Within MGGAC, Rb₂AcBiS₄ (space group P2/m) (pressure: 4 GPa) is found to have a theoretical energy gap of 2.61 eV.

Within DFT-PBEsol, Co₄Zn (space group I4/m) (pressure: 16 GPa) is found to have a magnetic moment of 1.12 μB per atom.

Within DFT (r2SCAN), MgPbF₆ (space group Fm3̄m) is found to have a conduction-band effective mass of 0.65 m_e.

Within DFT-PBEsol, Pt₄NbV₃ (space group I4/mmm) (cell parameters taken from Co₄NbV₃) is found to have a DOS within ~0.2 eV of EF of 0.621 states/eV per atom.